Crystal, Space group, Theory, V/N [Å^3/atom]
SrSiF6, R-3m, DFT (r2SCAN), 11.6